Q: What does LDA give for HgCPN (P21/m) (remark: doubtful: it includes the strain energy of another functional's geometry)?
A: The energy of formation is 0.35 eV/atom.

Q: What does rVV10 give for Rb2Ca2H4ClF (I4/mmm)?
A: The hole mass (harmonic mean over directions) is 0.827 m_e, the shear modulus (Hill average) is 20.50 GPa, the Young's modulus (Hill average) is 50.54 GPa, the elastic constant C11 is 61.46 GPa and the elastic constant C12 is 12.43 GPa.

Q: What does r2SCAN give for BePb3Sn2Te6 (C2/m)?
A: The mean electron mass is 0.17 m_e.

Task: estimate the MGGAC result for KAuS (Cmcm).
Answer: calculated band gap 2.76 eV